Computed values

Q: What does r²SCAN give for Co substituting for Ru at the coincidence interface of RuAl(110) with Si-terminated 3C-SiC(111) (one solute atom per 1.64 nm², matched at 13:20 surface cells, rotated by 16.1°, SiC strained by 0.8% and -1.3%) (remark: not checked against measurements; an idealized interface, with no sites tried inside the SiC)?
A: The free-surface segregation energy from a substitutional site in bulk RuAl (negative if bound) (solute on the RuAl fracture surface) is -0.20 eV.